Formula & Symmetry & Case & Functional & Result \\
\hline
δ′-NNb & - & Rh substitutional on Nb ($\mathrm{Rh_{Nb}}$), 1 in every 18 substituted & DFT (r2SCAN) & lattice constant a 2.978 Å; lattice constant c 5.564 Å; mean distance from the doped site to its 6 nearest neighbours 2.373 Å; change in volume per atom 0.268 % \\
AgAuSc & P4/nmm, no. 129 & - & DFT (r2SCAN) & lattice constant a 3.548 Å; lattice constant c 8.818 Å; density 10.47 g/cm³; mean distance to the nearest neighbour 2.839 Å; shortest distance between two atoms 2.827 Å \\
Se$_{4}$V$_{5}$ & I4/m, no. 87 & Sb substitutional on vanadium ($\mathrm{Sb_{V}}$) (12-fold site), 1 in every 15 substituted & DFT (r2SCAN) & lattice constant a 9.427 Å; lattice constant c 3.464 Å; mean distance from the doped site to its 12 nearest neighbours 2.726 Å; change in volume per atom 7.315 % \\
Ca$_{2}$Pd$_{4}$Si$_{3}$Sn & P$\bar{4}$m2, no. 115 & In substitutional on Sn ($\mathrm{In_{Sn}}$), 1 in every 4 substituted & DFT (r2SCAN) & lattice constant a 4.223 Å; lattice constant c 10.40 Å; mean distance from the doped site to its 4 nearest neighbours 2.652 Å; change in volume per atom -0.061 % \\